Calculated properties

Task: estimate the r²SCAN on HSE06 geometries result for Zn incorporated on the Al sublattice adjacent to Ge incorporated on the Al sublattice in alpha-alumina (R-3c, #167) (charge -1, spin 1/2, about C3 symmetry) (remark: this charge is never the stable one).
Answer: total net spin on aluminum atoms 0.02 electrons, total net spin on germanium atoms 0.41 electrons, total net spin on oxygen atoms 0.57 electrons and total net spin on zinc atoms 0.00 electrons

Task: estimate the PBEsol on HSE06 geometries result for Ca incorporated on the Al sublattice in wurtzite aluminum nitride (charge 0, spin 1/2, about Cs symmetry).
Answer: total net spin on aluminum atoms 0.01 electrons, total net spin on calcium atoms 0.05 electrons and total net spin on nitrogen atoms 0.94 electrons